Calculated properties

PET-OMAD-S (machine-learned potential) gives tetragonal ordered In0.5Al0.5S (I-42d) (remark: doubtful: it includes the strain energy of another functional's geometry) a structural energy difference relative to the I4/mcm form of 112.7 meV/atom.
DFT-LDA predicts that InAlTe2 (R-3m) (remark: doubtful: it includes the strain energy of another functional's geometry) has a structural energy difference relative to the I4/mcm form of 42.54 meV/atom.
rSCAN predicts that cubic BaZrO3 (Pm-3m) (started as P4/mbm) (remark: doubtful: it includes the strain energy of another functional's geometry) has a structural energy difference relative to the I4/mcm form of -3.14 meV/atom.
DFT-LDA predicts that TlSe-type In0.5Ga0.5Se (started as I4cm) (remark: doubtful: it includes the strain energy of another functional's geometry) has a structural energy difference relative to the I4/mcm form of -42.92 meV/atom.
rVV10 gives 1T-SnSe2 a structural energy difference relative to the I4/mcm form of -50.14 meV/atom.
r²SCAN predicts that tetragonal Fe1 Ge2 (P42/mnm) has a structural energy difference relative to the I4/mcm form of 53.14 meV/atom.
HSE gives hexagonal Ag1 Ca2 (P-62m) (remark: doubtful: it includes the strain energy of another functional's geometry) a structural energy difference relative to the I4/mcm form of 0.7 meV/atom.
OFR2 predicts that Co2B (Fddd) (remark: doubtful: it includes the strain energy of another functional's geometry) has a structural energy difference relative to the I4/mcm form of 2.46 meV/atom.